Computed values

| crystal | symmetry | case | method | net magnetic moment [μB per atom] |
|---|---|---|---|---|
| PrH3O3 | P6_3/m, no. 176 | - | r2SCAN | 0.29 |
| MnGa2O4 | Fd-3m, no. 227 | +3% uniaxial strain parallel to [110] | PBEsol | 0.00 |
| Mn2InAsO6 | Cmcm, no. 63 | - | PBE+U | 0.00 |
| LiCr2InF8 | I422 | spins ferromagnetic | revPBE | 0.67 |
| Sr3Ni2O5 | Immm, no. 71 | (100)-plane biaxial strain: +2.4%, cell clamped out of plane | vdW-DF2 | 0.16 |
| Mn3Ni3SbP2 | P-6, no. 174 | - | PBE | 0.81 |
| PdNi2 | Immm | - | PBE | 0.58 |
| MgCr2S4 | Fd-3m | on the lattice of CdCr2S4 | r2SCAN | 0.86 |
| CdCl2-type CoCl2 | R-3m | +1.6% uniaxial strain along [11-20] | HSE06 | 1.00 |
| MnN | I4/mmm, no. 139 | - | PBEsol | 0.00 |
| Cu3Au-type MnZn3 | - | ferromagnetic (111) sheets with alternating magnetization | PBEsol | 0.00 |
| WVS2Te2 | P3m1 | - | HSE06 | 0.21 |